CrZrMg₂ (space group P4/nmm)
functional: DFT (r2SCAN)
density: 3.93 g/cm³
energy above competing phases: 18 meV/atom
cohesive energy: 3.14 eV/atom
states at Fermi level: 0.33 per eV per atom

AcSbS₃ (space group P2₁), treated as non-magnetic
functional: r²SCAN+rVV10
density: 5.71 g/cm³
cohesive energy: 4.63 eV/atom

Mn₃TiSi₈B₄₈ (space group P1)
functional: DFT (r2SCAN)
bulk modulus: 174 GPa

Cr2CoGa (space group Immm)
functional: DFT (r2SCAN)
density: 7.67 g/cm³
energy above competing phases: 33 meV/atom
cohesive energy: 3.70 eV/atom
states at Fermi level: 0.52 per eV per atom